Calculated properties

* MgHg2SSe2 (010) [Cmc21], 10.9 Å film: r2SCAN+D3(BJ)-ATM computed minimum direct band gap 1.375 eV
* WC-type MoN [P-6m2], La dopant on a Mo site, 25% La: GGA-PBEsol electronic DOS in a window of about ±0.4 eV centered on the Fermi energy 0.371 states/eV per atom
* Co2PdNi3 (010) [C2/m], 11.4 Å film: GGA-PBEsol surface energy per unit area 2.70 J m⁻²
* Cu2HgGeSe2Te2 [C2], Cd dopant on a Hg site, 1 in 4: vdW-DF3-opt2 (remark: doubtful: it includes the strain energy of another functional's geometry) substitution energy E_sub -0.65 eV
* ZnSiO3 [Pnma], In dopant on a Si site, 12.5% In: r²SCAN a 5.002 Å, unit-cell parameter b 7.150 Å, lattice parameter c 4.865 Å, mean distance between the dopant and its 6 nearest neighbours 2.071 Å, volume change per atom 5.344 %
* Zn2STe [Cm], neutral H interstitial, 36-atom cell, from the pure elements: r²SCAN (remark: doubtful: it includes the strain energy of another functional's geometry) energy of formation 1.80 eV
* trigonal Na3InCl6 (0001), 6.2 Å film: r²SCAN surface energy per unit area 0.20 J m⁻²
* FeIr6Pt [P4/mmm]: GGA-PBEsol electronic DOS in a window of about ±0.4 eV centered on the Fermi energy 1.165 states/eV per atom, degree of spin polarisation around EF 14.37 %, highest spin moment of any atom 2.063 μB
* LaZnAl [Pnma]: GGA-PBEsol average volume per atom 22.2 Å^3/atom
* YFe4Sn6, (001) film, about 9 Å thick (on the ordered crystal's own axes): GGA-PBEsol total magnetic moment per atom 0.56 μ_B/atom
* YSc4N5 [I4/m], (100) surface, 3.6 Å film: GGA-PBEsol conduction band minimum below the vacuum level 2.52 eV
* ordered PtPd3As0.5P0.5 [Cm]: HSE electronic DOS in a window of about ±0.4 eV centered on the Fermi energy 0.313 states/eV per atom
* CdMg2S2Se [Cm]: GGA-PBEsol hole effective mass (harmonic mean over directions) 0.414 mₑ, G_Hill 16.36 GPa, modulus of elasticity (Hill average) 44.64 GPa, polycrystalline Poisson's ratio ν (Hill average) 0.365, longitudinal sound velocity vl (polycrystalline) 4.717 km/s, polycrystalline shear wave velocity 2.177 km/s
* TlCdAsBr6 (11-20) [P312], 3.5 Å film: r²SCAN surface energy per unit area 0.14 J m⁻²
* Cd5ZnS5Te [P3m1], Tl dopant on a Cd site (site 3 of 5), 1 in 20: r2SCAN+D3(BJ) substitution energy E_sub 1.71 eV
* NiO2 [P63mc], isolated sheet, 3 layers: r2SCAN+D3(BJ) cleaving energy 0.38 J m⁻²